Q: What does HSE06@PBE give for zinc blende ZnO(110) surface (8.1 Å thick layer)?
A: The calculated band gap is 2.9 eV.
Experimentally, bulk ZnO (zinc blende, F-43m) has a band gap of 3.27 eV.

Task: estimate the PET-OMat-S (machine-learned potential) result for the Mg-Mn-Ni compound Mg3MnNi2 (Fd-3m, no. 227).
Answer: formation energy -0.2 eV per atom

Q: What does GGA-PBE give for the (010) facet of Au-Cu-In compound AuCuIn8 (C222, no. 21) (18.3 Å thick layer)?
A: The mean distance to the nearest neighbour is 2.792 Å, the distance between the film's outermost nuclei is 15.23 Å and the shortest distance between two atoms is 2.766 Å.

Q: What does GGA-PBE give for the (010) surface of Ti2SiGe (C2/m) (3.7 Å film)?
A: The work function is 3.8 eV.